1. hydrogenated amorphous silicon (a-Si:H) containing 10% hydrogen (H12Si108 supercell), reaction Si-Si + H2O → Si-OH + H-Si of one molecule with one Si-Si bond, at one representative 2.34 Å bond, attacked Si coordinated to 4 Si, leaving Si coordinated to 4 Si at 106°, 106° and 109° to that bond: PBE0-D3(BJ) on r2SCAN+rVV10 geometries (remark: a learned potential made the glass; the highest of 2 saddles; a higher saddle may lie on the way) calculated gap of the cell at Γ (at the transition state) 2.17 eV
2. reaction W((CH3)3CN)2(N(CH3)2)2* → W(CH3C(CH2)(CH3)N)((CH3)3CN)(N(CH3)2)2* + H* on Si-terminated tetragonal WSi2(112): rev-vdW-DF2 C-H distance in the transition state (breaking bond) 1.47 Å, magnitude of the transition state's imaginary frequency (rigid slab) 1297 cm-1, net Bader charge on the adsorbate in the transition state -0.98 e, zero-point correction to the forward barrier -0.20 eV
3. reaction Ru(CH2CHCH2)(cod)* → Ru(cod)* + CH2CHCH2* on Ru(0001), cod: 1,5-cyclooctadiene: optB88-vdW//rev-vdW-DF2 (remark: the same calculation in rev-vdW-DF2 missed its lab check; the saddle has no imaginary mode on a rigid slab) activation barrier from the adsorbed reactant 0.16 eV
4. Mo(110), with half a layer of O in threefold hollows (2×1), surface Mo atom (bonded to O and 10 Mo, and to I of the adsorbate; 1.1 Å below the adsorbate-free surface's top heavy atom) beside intact adsorbed SiH2I2, coverage 0.89 per nm²: r2SCAN on r2SCAN+rVV10 geometries (remark: at best metastable, as a reacted form is lower) Bader charge of Mo (ground state) 0.39 e, Bader charge of Mo (with the core hole, counting its charge) -0.04 e